ωB97M-V/C-PCM//B3LYP-D4 gives the aqueous cleavage of the Si-O bond of C8H24O4Si4 (SMILES C[Si]1(C)O[Si](C)(C)O[Si:1](C)(C)[O:2][Si](C)(C)O1, between its mapped atoms) by OH⁻ (3 additional explicit water molecules, 1 M etchant, associative mechanism) (remark: this method missed its lab check) a ΔG<sub>RC</sub> relative to isolated reactants (T = 25 °C) of 43.3 kJ mol⁻¹, a ΔG of TS1 for Si-O bond formation at 25 °C with respect to the separate reactants of 76.1 kJ mol⁻¹, a ΔG(INT) vs. separated reactants (adduct, 25 °C) of 66.8 kJ mol⁻¹, a relative free energy of TS2 at 25 °C (Si-O cleavage, separated reactants taken as zero) of 88.1 kJ mol⁻¹ and a free energy of the product complex with respect to the isolated reactants at 25 °C of 15.8 kJ mol⁻¹.
RPBE gives the Σ75 (7-51)[11-2] symmetric tilt grain boundary in rock-salt TiC (remark: not checked against measurements) a grain-boundary energy, γ<sub>GB</sub> of 2.076 J/m2.
optB88-vdW//rev-vdW-DF2 predicts that the reaction chain-C6* → CCCC* + C2* on Si-terminated tetragonal WSi2(112) (chain-C6: a chain of bare carbon atoms) (remark: the same calculation in rev-vdW-DF2 missed its lab check) has an intrinsic activation energy of the surface step, from the adsorbed reactant of 2.33 eV.
PBEsol ΔSCF on r2SCAN geometries gives O on N's site next to a vacancy of B in h-BN in P63/mmc (at the measured lattice, charge -2, atom: O with 2 B at 1.37 Å, part of the defect) (remark: such values missed their lab check) a ΔE<sub>B</sub>(O 1s) relative to O_N (q = +1) of -5.29 eV.
CCSD(T)//ωB97X-D3(BJ) predicts that dissociative electron ionisation of an isolated SnF<sub>2</sub>(OH)<sub>2</sub> molecule into SnF(OH)<sub>2</sub>⁺, atomic fluorine and 2 outgoing electrons (remark: not checked against measurements) has an E<sub>th</sub> (thermochemical, 0 K) of 13.49 eV.
ωB97M(2)//PBE0-D3(BJ) gives the gas-phase reaction Al(N(CH3)2)2(CH3O) → Al(N(CH3)2)(CH3O) + N(CH3)2 (remark: not checked against measurements) an enthalpy of reaction at 298 K of 381.6 kJ mol⁻¹.
Experimentally, Ga2O3 (β, C2/m) has a defect level above the valence band of 0.79 eV (film, for Zn, deep acceptor, Zn on Ga site, Mg-Zn co-doped, optical absorption). HSEsol gives Zn<sub>Ga</sub> in β-gallium(III) oxide (lowest-energy structure taken separately for each charge) (remark: its two charges lie on unlike sites or axes; not checked against measurements) a trap level E<sub>t</sub> − E<sub>v</sub> (0/-) of 0.94 eV, a pressure coefficient of ε(0/-1) − E<sub>V</sub> of 3 meV/GPa and a pressure derivative of the (0/-1) level depth below the conduction-band minimum of 41 meV/GPa.
r2SCAN+SOC + Boltzmann transport predicts that Zr<sub>3</sub>Al in Pm-3m (remark: the same calculation in r2SCAN missed its lab check) has an electron mean free path λ at 295 K, from the ρλ product and the phonon-limited resistivity of 4.06 nm and a current-weighted electron mean free path at 295 K of 4.37 nm.